crystal	symmetry	case	functional	remark	result
InGaZnO$_4$ (indium gallium zinc oxide)	P2/m, No. 10	S atom occupying an O lattice site (S$_\text{O}$), with its cations ordered, on the O site with 1 Ga + 3 In neighbours at a mean 2.15 Å, net spin 0 μB at charge +6 and 1 μB at charge +5, in a metastable form at charge +6	HISS	it has rearranged away from the named sites; the same atoms are lower as another defect; one charge is never the lowest (negative U); an unsure charge correction; such values missed their lab check	lattice relaxation energy in charge state +6, starting from the relaxed structure of charge state +5 2.54 eV; Huang–Rhys S of the final charge state +6 after a vertical transition at the geometry of charge state +5 82; ħΩ (charge +6, +6/+5 configuration coordinate) 29 meV; ħΩ (charge +5, +6/+5 configuration coordinate) 26 meV
amorphous In-Zn-O with In:Zn = 1:2	-	O atom (bonded to 1 In and 2 Zn at 1.94 to 2.03 Å), defect-free, quenched sample 1	DFT-r2SCAN	such values missed their lab check; a learned potential made the glass	NQCC C_Q for ¹⁷O 3.71 MHz; quadrupole asymmetry parameter η 0.59
the gas-phase reaction [Cu(OtBu)]2 → 2 Cu(OtBu)	-	-	ωB97M-V//PBE0-D3(BJ)	not checked against measurements; unsure, as CCSD(T) disagrees	ΔH$_{diss}$(298 K) 222.1 kJ/mol; Gibbs energy change on reaction at 298 K and 1 bar 165 kJ/mol; Gibbs energy change on reaction at 500 K and 1 bar 125 kJ/mol; Gibbs energy change on reaction at 700 K and 1 bar 86 kJ/mol
Al	Fm$\bar{3}$m, No. 225	interstitial nitrogen at a coherent (111) twin boundary, relative to its lowest site in the bulk	RPBE on rescaled r2SCAN geometries (VASP)	not checked against measurements	E$_{site}$ at d = 1.7 Å from the fault center (next to 4 Al) -0.005 eV
gas-phase AsH$_2$ fragmenting into AsH and atomic hydrogen	-	-	B2GP-PLYP-D3(BJ)//ωB97X-D3(BJ)	not checked against measurements	BDE at 0 K 2.85 eV
clean W(110)	-	reaction HfCp(OMe)3 → C8H13HfO3* + H* (by C-H scission; HfCp(OMe)3 = (cyclopentadienyl)trimethoxohafnium) at a full inhibitor layer of (dimethylamino)trimethylsilane (bound by SiMe3(NMe2) → SiC5H14N* + ½ H2; 2.0 per nm²), 1.48 nm² cell, gas at 10 Pa	transition-state theory on r2SCAN+rVV10	not checked against measurements; the inhibitors move aside, over an unknown barrier; with estimated vibrations	k$_B$ T² d ln k/dT for the reaction from the adsorbed state at 250 °C 0.76 eV; log10 of the prefactor of the reaction from the adsorbed state in s⁻¹ at 250 °C 7.1; log10(k/s⁻¹) from the adsorbed state at 250 °C -0.3; log10 of the backward rate constant (s⁻¹) at 250 °C -0.2; log10 of the reactive sticking probability at 250 °C -13.0
H$_2$O$_2$ + Ge(OH)(GeH$_3$)$_3$ reaction yielding H$_2$O + Ge(OOH)(GeH$_3$)$_3$ in water	-	undissociated molecules at 1 mol/L in pure water, no explicit solvent	PBE0-D3(BJ)/SMD//B3LYP-D4	checked against only a few measurements	Gibbs free energy of reaction at 25 °C 3.5 kJ/mol
YAl$_3$N$_4$ (yttrium aluminum nitride)	Cm, No. 8	W atom occupying an Y lattice site (W$_\text{Y}$), an ordered alloy	DFT-HSE06	-	r$_{min}$(W–N), charge state q = +3 1.84 angstrom; W off-site displacement, q = +3 0.03 angstrom; r$_{min}$(W–N), charge state q = +2 1.89 angstrom; W off-site displacement, q = +2 0.01 angstrom; r$_{min}$(W–N), charge state q = +1 1.95 angstrom; W off-site displacement, q = +1 0.14 angstrom
aqueous cleavage of the Si-O bond of Si(CH3)2(OSi(CH3)3)-OSi(CH3)3 by acid hydrolysis with H3O⁺	-	3 further explicit waters, etchant at 1 mol/L, direct path with no adduct	ωB97M-V/SMD//B3LYP-D4	this method missed its lab check; the vibrations don't confirm a saddle; probably too high, as the hydronium must stay beside the bond	electronic energy of the transition state relative to the separated reactants (Si-O forms, Si-O breaks and H transfer) 21.3 kJ/mol
F interstitial in amorphous In-Ga-Zn-O (In:Ga:Zn = 2:1:1)	-	at a site where it rests at charge -1 as a fluoride ion, with F bonded to Zn at 2.02 Å, In at 2.13 Å, Fermi level at the conduction band minimum, against ½F2	HISS	a learned potential made the glass; not checked against measurements; one site in one model; includes a lasting rearrangement of the glass	E^f (q = -1) -3.49 eV
CoSi$_2$ (cobalt silicide)	Fm$\bar{3}$m, No. 225	fluorite-type structure, in tension along [110], other stresses relaxed	DFT-r2SCAN	not checked against measurements; approximate; only a few wavevectors were tested	Cauchy stress at the first lattice instability (elastic type) 28.6 GPa; nominal tensile strain at the onset of instability 13.8 %
amorphous In-Ga-Zn-O (In:Ga:Zn = 1:2:1)	-	O atom (neighbours Ga at 1.83 Å (which has 4 O), In at 2.10 Å (6 O), In at 2.14 Å (5 O)), defect-free, quenched sample 4, 1 eV broadening, energy scale calibrated to ZnO's measured peak	LAK with a full core hole on r2SCAN geometries	such values missed their lab check; a learned potential made the glass	O K-edge absorption threshold (taken at a cross-section of 0.25 Mb) 531.90 eV; centre of gravity of the oxygen K-edge X-ray absorption spectrum over 528–548 eV 538.59 eV; O K-edge XAS peak position (1st of 4 peaks) 533.3 eV; position of the 2nd of 4 oxygen K-edge absorption peaks 539.4 eV; photon energy at the 3rd of 4 O K-edge absorption maxima 543.7 eV; O K-edge XAS peak position (4th of 4 peaks) 546.2 eV